DFT results

Compound  Theory  Isotropic Poisson ratio (VRH)  Longitudinal acoustic velocity (polycrystalline average) [km/s]  Aggregate shear-wave velocity VS [km/s]  Debye temperature (elastic) [K]
C15 Pt2Y  PBEsol  0.295  4.553  2.454  310.0